When the reaction O-H* + Hf(MeCp)2Me(OMe) → O-Hf(MeCp)2Me* + MeOH (Hf(MeCp)2Me(OMe) = methoxo(methyl)bis(methylcyclopentadienyl)hafnium) on Si(100)-(2×1), with one OH and one H on each dimer, and every OH on the same side of the row (1.18 nm² cell, gas at 10 Pa) is calculated with transition-state theory on rev-vdW-DF2//r2SCAN+rVV10 (remark: this method missed its lab check on sticking probabilities), the Arrhenius parameter Ea for the rate constant from the adsorbed state at 250 °C is 0.41 eV, the log10 of the rate constant from the adsorbed state in s⁻¹ at 250 °C is 7.6, the log10(k_−1/s⁻¹) for the reverse step at 250 °C is 6.8 and the base-10 logarithm of the reactive sticking coefficient, 250 °C is -4.3.
We ran r2SCAN+rVV10 on the reaction AlHMe2 → C2H6Al* + H* (by C-H scission, on the surface's metal atoms; AlHMe2 = hydridodimethylaluminium) at a full inhibitor layer of butanethiol (bound by BuSH → C4H9S* + ½ H2; 5.6 per nm²) on TiN (100), bare (1.78 nm² cell) (remark: not checked against measurements; an unconfirmed saddle; its electronic state is in doubt; other bonds change too; the inhibitors move aside, over an unknown barrier; the reference layer relaxed to a lower form) and found that its Ea from the adsorbed state is 2.04 eV.
When the reaction C6H6N* + H2O → aniline + OH* at a full inhibitor layer of aniline (bound by aniline + OH* → C6H6N* + H2O; 4.2 per nm²) on amorphous HfO2 with 6.7×10¹⁴ OH/cm² (1.19 nm² cell) is calculated with optB88-vdW//r2SCAN+rVV10 (remark: r2SCAN+rVV10 missed its lab check on layers' densities and losses; one patch of a glass that a learned potential made), the reaction energy to the adsorbed products, relative to the separated reactants is -0.66 eV, the reaction energy including product desorption, relative to the separated reactants is -0.03 eV and the desorption energy E_des of the gas-phase product is 0.64 eV.
When the reaction MoO2(acac)2 → MoO(acac)2* + O* (MoO2(acac)2 = bis(acetylacetonato)dioxomolybdenum) at a full inhibitor layer of butanethiol (bound by BuSH → C4H9S* + ½ H2; 6.1 per nm²) on clean W(110) (1.48 nm² cell) is calculated with r2SCAN+rVV10 (remark: not checked against measurements; from a constrained structure, not a true saddle), the ETS relative to the separated reactants is 5.29 eV, the Ea from the adsorbed state is 5.99 eV and the transition-state destabilization by the inhibitor (positive if raised), inhibited minus uninhibited surface at their respective best sites is 11.55 eV.
We ran rev-vdW-DF2//r2SCAN+rVV10 on the reaction Cl* + Hf(NEtMe)4 → NEtMe* + HfCl(NEtMe)3 (Hf(NEtMe)4 = tetrakis(ethylmethylamido)hafnium) on α-cristobalite SiO2(101) with 4.9 Cl per nm² (1.63 nm² cell) (remark: not checked against measurements) and found that its reaction energy including product desorption, relative to the separated reactants is -0.98 eV and its reaction energy between isolated reactants and isolated products, surface annealed is -1.08 eV.
When the reaction Ru(tmm)(CO)3 → Ru(tmm)(CO)2* + CO* (Ru(tmm)(CO)3 = tricarbonyl(trimethylenemethane)ruthenium) on NiAl (110), bare (0.92 nm² cell) is calculated with rev-vdW-DF2//r2SCAN+rVV10 (remark: r2SCAN+rVV10 missed its lab check on barriers; a higher saddle may lie on the way; a lower path may exist), the ETS relative to the separated reactants is -0.42 eV.
When the reaction O-H* + Ru(cymene)(chd) → O-Ru(chd)(cymene·H)* (Ru(cymene)(chd) = (1,3-cyclohexadiene)(p-cymene)ruthenium) on a-MoO3 with 4.1 OH/nm² (Mo native oxide model) (1.46 nm² cell, gas at 10 Pa) is calculated with transition-state theory on rev-vdW-DF2//r2SCAN+rVV10 (remark: this method missed its lab check on sticking probabilities; a lower path may exist; a spin crossing wasn't calculated; a structure isn't fully relaxed; its electronic state is in doubt; one patch of a glass that a learned potential made; with estimated vibrations), the log10 of the rate constant from the adsorbed state in s⁻¹ at 250 °C is -3.3.
When the reaction Ru(dmpd)2 → Ru(dmpd)* + dmpd* (Ru(dmpd)2 = bis(2,4-dimethylpentadienyl)ruthenium) at a full inhibitor layer of aniline (bound by aniline → C6H6N* + ½ H2; 5.4 per nm²), less one molecule per cell, on clean Cu(111) (1.48 nm² cell) is calculated with r2SCAN+rVV10 (remark: not checked against measurements; a surface atom is drawn up, over an unknown barrier; from a constrained structure, not a true saddle; the inhibitors move aside, over an unknown barrier), the ETS relative to the separated reactants is 3.06 eV, the Ea from the adsorbed state is 3.64 eV and the transition-state destabilization by the inhibitor (positive if raised), inhibited minus uninhibited surface at their respective best sites is 2.76 eV.
When bis(ethylcyclopentadienyl)ruthenium adsorbed on a full inhibitor layer of butylphosphonic acid (bound by BuPO3H2 → PC4H10O3* + H*; 2.8 per nm²) on model of the native oxide film on cobalt, wurtzite CoO(0001) with bridging OH at a surface density of 5.7 nm⁻² (1.40 nm² cell) is calculated with r2SCAN+rVV10 (remark: not checked against measurements), the energy change on adsorption of the intact molecule (negative if bound) is -0.99 eV.
When the reaction N-H* + Hf(NMe2)4 → N-Hf(NMe2)3* + HNMe2 (Hf(NMe2)4 = tetrakis(dimethylamido)hafnium) at a full inhibitor layer of (3-aminopropyl)triethoxysilane (bound by APTES → SiC9H22NO3* + H*; 1.7 per nm²) on non-crystalline Si3N4 with 4.3 surface NH2 and 4.3 surface NH per square nanometer (1.16 nm² cell) is calculated with r2SCAN+rVV10 (remark: not checked against measurements; an unconfirmed saddle; its edge-sharing tetrahedra may be unusually reactive; one patch of a glass that a learned potential made; the reference layer relaxed to a lower form; the slab has a lower form), the ETS relative to the separated reactants is -0.05 eV, the Ea from the adsorbed state is 0.91 eV and the transition-state destabilization by the inhibitor (positive if raised), inhibited minus uninhibited surface at their respective best sites is 0.86 eV.
When the reaction C4H12NSi* + NH3 → C4H14N2Si + H* at a full inhibitor layer of bis(dimethylamino)dimethylsilane (bound by SiMe2(NMe2)2 → SiC4H12N* + C2H6N*; 1.3 per nm²) on bare cubic-phase TaN(100) with a distortion (1.54 nm² cell) is calculated with rev-vdW-DF2//r2SCAN+rVV10 (remark: r2SCAN+rVV10 missed its lab check on layers' densities and losses; from a constrained structure, not a true saddle; its electronic state is in doubt; the ideal slab's distortion is peculiar to this cell), the ETS relative to the separated reactants is 1.70 eV.
We ran HSE06-D3(BJ)//r2SCAN+rVV10 on the reaction [C6H6N]* + HfCl4 → Cl* + [C6H6N]HfCl3 at a full inhibitor layer of aniline (bound by aniline + OH* → C6H6N* + H2O; 3.3 per nm²) on hydroxylated hexagonal La2O3(0001) (10.0 OH/nm²) (1.20 nm² cell) (remark: not checked against measurements; in the adsorbed product the ligand only bridges to the surface; other bonds change too; the slab has a lower form; the surface has many forms, and lower ones may exist) and found that its reaction energy to the adsorbed products, relative to the separated reactants is -1.46 eV.